Computed values

Formula  Case  Theory  Remark  Result
Si(100)-2×1 fully covered by Br-Si-Si-Br dimers  one impact of a neutral 25 eV Xe atom, incidence normal to the surface, impact site 0.1 Å from the uppermost Si atom, passing 0.77 Å from Br sitting 2.1 Å above the top and 0.10 Å from Si sitting at the top, target at 0 K, depths relative to the host's topmost atom, positive down  r2SCAN molecular dynamics  one trajectory, not a mean  lattice kinetic energy of the slab at time 675.3 fs 4.10 eV
clean TiN(100)  one impact of a neutral 50 eV Ar atom, incident at 30° from the normal, on a line that passes 0.06 Å from N at the top and 1.98 Å from Ti 0.2 Å below the top, slab at 0 K, depths below the host's highest atom, negative above it  r2SCAN molecular dynamics  one trajectory, not a mean  lattice kinetic energy of the slab at time 262.2 fs 10.29 eV; lattice kinetic energy of the slab at time 428.2 fs 7.52 eV
Cl-covered GaN(0001), θ = 0.75 per top Ga atom  one impact of a neutral 15 eV Ar atom, normal incidence, aimed 0.1 Å from the highest atom (Cl), path passing 0.13 Å from Cl 2.1 Å above the top and 0.40 Å from Ga at the top, slab at 0 K, depth below the host's highest atom (negative above)  r2SCAN molecular dynamics  the total energy wasn't well conserved; one trajectory, not a mean  lattice kinetic energy of the slab at time 76.6 fs 5.65 eV; lattice kinetic energy of the slab at time 95.7 fs 5.42 eV; lattice kinetic energy of the slab at time 115.4 fs 5.56 eV; lattice kinetic energy of the slab at time 157.5 fs 5.69 eV; lattice kinetic energy of the slab at time 325.3 fs 4.95 eV
single-layer WSe2 nanosheet  one impact of a neutral 25 eV Kr atom, normally incident, impact parameters 0.51 Å (Se, at the top) and 1.48 Å (W, 1.7 Å below the top), 0 K, depth zero at the highest host atom, positive inward, negative outward  r2SCAN molecular dynamics  one trajectory, not a mean  lattice kinetic energy of the slab at time 73.6 fs 11.62 eV; lattice kinetic energy of the slab at time 107 fs 10.72 eV; lattice kinetic energy of the slab at time 135.2 fs 6.62 eV; lattice kinetic energy of the slab at time 161.4 fs 6.29 eV; lattice kinetic energy of the slab at time 187.3 fs 7.22 eV; lattice kinetic energy of the slab at time 228.5 fs 6.55 eV
bare amorphous Al2O3  one impact of a neutral 25 eV H atom, incident along the normal, aimed at a point 0.1 Å from the highest Al atom, on a line that passes 0.10 Å from Al 0.5 Å below the top and 1.69 Å from O at the top, slab at 0 K, depths below the host's highest atom, negative above it  r2SCAN molecular dynamics  one trajectory, not a mean; a learned potential made the glass  lattice kinetic energy of the slab at time 0.1 fs 0.00 eV; lattice kinetic energy of the slab at time 1 fs 0.00 eV; lattice kinetic energy of the slab at time 1.9 fs 0.00 eV; lattice kinetic energy of the slab at time 2.9 fs 0.00 eV; lattice kinetic energy of the slab at time 4.1 fs 0.71 eV; lattice kinetic energy of the slab at time 4.5 fs 1.58 eV
pristine monoclinic HfO2(-111)  one impact of a neutral 50 eV Kr atom, target at 0 K, bombarded at normal incidence, line of incidence 0.80 Å from O (1.2 Å below the surface) and 1.59 Å from Hf (1.2 Å below), depth zero at the highest host atom, negative on the vacuum side  r2SCAN molecular dynamics  one trajectory, not a mean  lattice kinetic energy of the slab at time 1.2 fs 0.00 eV; lattice kinetic energy of the slab at time 7.3 fs 0.00 eV; lattice kinetic energy of the slab at time 13.3 fs 0.00 eV; lattice kinetic energy of the slab at time 19.4 fs 0.03 eV; lattice kinetic energy of the slab at time 25.7 fs 0.85 eV; lattice kinetic energy of the slab at time 33 fs 7.64 eV
β-Si3N4(0001), 6.0 nm⁻² NH2 + 6.0 nm⁻² NH, + 5.3 nm⁻² HCl  one impact of a neutral 50 eV Ar atom, θ_i = 0°, aimed at a spot 0.1 Å from the highest-lying Si atom, trajectory line 1.22 Å from H lying 4.1 Å above the top and 0.33 Å from H lying 3.1 Å above the top, T = 0 K, depth counted down from the host's highest atom, negative above it  r2SCAN molecular dynamics  the total energy wasn't well conserved; one trajectory, not a mean  lattice kinetic energy of the slab at time 0.8 fs 0.00 eV; lattice kinetic energy of the slab at time 5 fs 0.00 eV; lattice kinetic energy of the slab at time 9.2 fs 0.01 eV; lattice kinetic energy of the slab at time 13.4 fs 0.45 eV; lattice kinetic energy of the slab at time 17.7 fs 4.86 eV; lattice kinetic energy of the slab at time 18.6 fs 6.70 eV
(0001) surface of α-quartz SiO2 with 9.7 geminal silanols per nm², after 6.3 OH/nm² have been substituted by Cl  one impact of a neutral 25 eV Ar atom, θ = 0°, aim point 0.1 Å from the topmost Si atom, impact parameters 1.97 Å to Cl at 2.7 Å above the top and 1.32 Å to H at 1.7 Å above the top, T = 0 K, depth positive below the host's topmost atom and negative above  r2SCAN molecular dynamics  the total energy wasn't well conserved; one trajectory, not a mean  lattice kinetic energy of the slab at time 382.4 fs 5.03 eV; lattice kinetic energy of the slab at time 422.9 fs 4.60 eV
adsorbate-free Cu(111)  one impact of a neutral 35 eV Ar atom, θ_i = 0° from the normal, aim point 0.1 Å off the center of the widest top-layer gap, impact parameter b = 1.36 Å (top Cu) and 1.47 Å (top Cu), T_slab = 0 K, depth = 0 at the topmost host atom, positive downward  r2SCAN molecular dynamics  one trajectory, not a mean  lattice kinetic energy of the slab at time 280.1 fs 5.00 eV; lattice kinetic energy of the slab at time 531.2 fs 5.11 eV